DFT results

formula & case & functional & remark & average low-frequency dielectric constant at constant strain & smallest principal static relative permittivity, strain-clamped & median principal value of the static relative permittivity tensor, constant strain & highest principal component of the static clamped-strain permittivity \\
\hline
tetragonal (P42/nmc) ZrO2 with Gd on 12.5% of the cation sites and Nb on 12.5% of the cation sites & stress-free, one quasi-random Zr24Gd4Nb4O64 cell & LDA & the same calculation in r2SCAN+rVV10 missed its lab check & 35.5 & 25.6 & 38.2 & 42.7 \\